Calculated properties

At the HSE06 + Boltzmann transport with a constant mean free path level, Nb7B4C4 (space group Immm) (r2SCAN structure, axes a < b < c) (remark: the same calculation in r2SCAN missed its lab check; so anisotropic that a polycrystal's value can lie far from the mean) shows an apparent carrier concentration from the magnitude of the mean Hall coefficient at 295 K of 1.16 ×10²² cm⁻³ and a μ_H/λ at 295 K (mean free path λ in nm) of 2.67 cm2/V·s.